Calculated properties

8-formula-unit SrTiO3 perovskite supercell with 4 Ba substituted for Sr, 1 SQS, stress = 0, SG Cc, pseudocubic a ≤ b ≤ c by LDA (remark: not checked against measurements; omits the quantum motion that keeps real SrTiO3 non-polar; includes local shifts around the defects) => average a-axis polar displacement of titanium atoms 0.041 angstrom, average polar displacement of Ti along b 0.041 angstrom, site-averaged Ti polar displacement δc 0.062 angstrom
gaseous Co(CO)(NH3), name: ammine(carbonyl)cobalt by ωB97M-V//ωB97X-D3(BJ) (remark: not checked against measurements) => ionization energy (adiabatic) 5.74 eV
ZrNiP2 (P4/nmm), cell and coordinates from the r²SCAN meta-GGA by HSE06 + Boltzmann transport with a constant mean free path (remark: the same calculation in r2SCAN missed its lab check; a component's sign depends on the scattering that is assumed; so anisotropic that a polycrystal's value can lie far from the mean) => initial slope dρ_H/dB of the ordinary Hall resistivity for B ∥ a at 295 K (negative if electron-like) -0.939 ×10⁻¹⁰ m³/C, ordinary part of the weak-field Hall coefficient at 295 K for H//c (RH < 0 if electron-like) -3.76 ×10⁻¹⁰ m³/C, ordinary Hall effect (OHE) coefficient averaged over orientations at 295 K (weak field, negative for electrons) -1.88 ×10⁻¹⁰ m³/C
initially bare wurtzite ZnO(10-10), after replacing 6.0 O per nm² by 2 Br each, 1.34 nm² cell by r2SCAN+rVV10 => change in vacuum level on surface modification, aligned to the potential in the slab interior 1.29 eV
clean (111) surface of iridium, Cl atom (in Cl4Ta; bonded to Ta, and to Ir of the surface; one of 3 alike) of the adsorbed product of the step TaCl5 → TaCl4* + Cl*, surface coverage 0.98 nm⁻² by r2SCAN ΔSCF on r2SCAN+rVV10 geometries (remark: not checked against measurements; the product may have lower forms) => shift in chlorine 2p3/2 binding energy, referred to the vacuum level by adding the adsorbate-free surface's work function, from the average for nonequivalent Ta-bonded Cl atoms in TaCl5 vapor -1.73 eV, initial-state part of the Cl 2p3/2 shift (relative to Cl bonded to Ta in gaseous TaCl5, the mean over its unlike such atoms, after adding the adsorbate-free surface's work function) 0.75 eV, final-state (screening) part of the Cl 2p3/2 shift (relative to Cl bonded to Ta in gaseous TaCl5, the mean over its unlike such atoms, after adding the adsorbate-free surface's work function) -2.48 eV
Ga–As bond cleavage in Ga(OH)2(H2O)-AsH2 (a cluster model of GaAs) by HBr in aqueous solution, 3 more waters included explicitly, 1 mol dm⁻³ etchant with its components already associated, metal first takes up the new ligand by ωB97M-V/SMD//B3LYP-D4 (remark: this method missed its lab check; the metal has fewer neighbors than in many solids, so may react far more easily than its film; the metal may hold too few waters; ωB97M-V's barriers on metals are below measured ones) => Gibbs energy of activation at 25 °C taken as the largest increase from the reactants or any preceding minimum 78.7 kJ/mol, log₁₀(k_TST/s⁻¹) per bond (25 °C, [preassociated etchant] = 1 M) -1.0
4H-SiC:Te (P63mc, [Te] = 3.0×10²¹ cm⁻³, 6.25% of C sites), r2SCAN cell dimensions of the dopant-free crystal, periodic neutral dopants, h site 4-fold coordinated by Si, local point group 3m, spin-orbit effects excluded by r2SCAN (remark: not checked against measurements; another form is close in energy, and other methods may prefer it; the conduction band edge is ill-defined) => doping-induced shift of the lowest level of the split conduction band edge -2.842 eV, fraction of conduction-band-edge spectral weight in the lowest of the split levels 7 %, E(2nd-lowest split CBM level, doped) − E_CBM(undoped) -0.474 eV, Bloch spectral weight of the next-to-lowest level of the split CB edge 15 %, dopant-induced energy shift of the third-lowest level arising from conduction-band-edge splitting -0.069 eV, spectral weight of the third-lowest level into which the conduction band edge splits 37 %
the gas-phase dissociation SnH2(AsH3)⁻ → SnH(AsH3)⁻ + H by ωB97M-V//ωB97X-D3(BJ) (remark: not checked against measurements) => 0 K dissociation energy 2.64 eV
P on the Cu site at the (112)[1-10] symmetric tilt grain boundary of θ-CuAl2, areal solute density 1.21 atoms/nm² by LAK + Landauer transport (remark: the same calculation in r2SCAN missed its lab check on pure metals' clean boundaries; may include another fault beside the boundary; a lower structure may exist; may not be converged) => ΔγGB (specific resistance change from the clean GB) 0.149 fΩ m², AR 0.762 fΩ m², mean electron reflection probability 42.6 %, Landauer G/A 0.5592 ×10¹⁵ S/m²
rocksalt-structured AlN with substitutional Sc at a cation fraction of 50%, σ = 0, single SQS configuration, Al24Sc24N48 by HSE06 on r2SCAN+rVV10 geometries (remark: not checked against measurements) => VBM relative to wurtzite, aligned at the anions 1.25 eV, lowest unoccupied level relative to that of the wurtzite phase, aligned at the anions -1.15 eV
non-crystalline In–Ga–Zn oxide with [In]:[Ga]:[Zn] = 1:3:2, O atom (bonded to 3 Ga at 1.85 to 1.96 Å), melt-quench model no. 4, without defects by LAK on r2SCAN geometries (remark: such values missed their lab check; a learned potential made the glass) => ¹⁷O C_Q 5.26 MHz
indium zinc oxide (amorphous, 1 In per 2 Zn), Zn atom (bonded to 4 O; 2.57 Å from the defect) at interstitial H (charge +1; as a hydroxyl; nearest metals Zn at 2.5 Å, Zn at 2.6 Å, In at 2.6 Å, In at 2.6 Å and Zn at 2.8 Å) by HSE06 on r2SCAN geometries (remark: such values missed their lab check; a learned potential made the glass) => ⁶⁷Zn quadrupolar coupling constant C_Q 26.1 MHz
w-ZnO:Mg with Mg at 25% of cation sites, filling adjacent (0001) cation layers successively, stress: 0, cell: Zn36Mg12O48, polarization switching: homogeneous, path: via layered hexagonal by r2SCAN (remark: not checked against measurements) => polarization switching barrier 73.3 meV per formula unit, energy of the switched state referenced to the as-built state, dopants staying on the same sites 0.0 meV per formula unit
clean (111) surface of rhodium, C atom (bonded to N and 2 C, and to Rh of the surface; one of 2 alike) of intact adsorbed benzotriazole, surface coverage 1.01 nm⁻² by r2SCAN ΔSCF on r2SCAN+rVV10 geometries (remark: its lab check passed, but had no case like this) => binding energy Eb of the carbon 1s level with respect to the Fermi energy after calibration to one experimental line 285.34 eV
alpha-quartz SiO2, Al_{Si} defect, total magnetization (μB): 2 for q = +1, 1 for q = 0 by HSE06 => trap level Et − Ev (+1/0) 0.20 eV, trap depth Ec − Et (+1/0) 7.62 eV
gas-phase dissociative ionization e⁻ + 4-ClC6H4NH2 → C6H5ClN⁺ (SMILES [NH]c1ccc(Cl)cc1) + H + 2 e⁻, parent molecule: 4-chloroaniline by PBE0-D3(BJ)//ωB97X-D3(BJ) => thermodynamic threshold (T = 0 K) 11.70 eV